With GGA-PBE, we obtain for SnPb3 (Fm-3m) (on the lattice of ZnPb3) (remark: doubtful) a mean carrier speed at the Fermi energy of 10.59 10⁵ m/s.
Calculations on MnNiGa2 (Fm-3m) with GGA-PBEsol yield a mean carrier speed at the Fermi energy of 3.662 10⁵ m/s.